Simulation summary

[DFT-PBE] orthorhombic La₄Se₃S₂O₂ in Amm2, external pressure of 0.5 GPa: maximum distance from S to its first-shell neighbors = 2.755 Å, volumetric change = -1.374 %
[rev-vdW-DF2] Sn4S3Se5 in Cm, -1.5% biaxial strain in the (010) plane: maximum distance from S to its first-shell neighbors = 2.643 Å, strain component in the direction normal to (010) = 0.702 %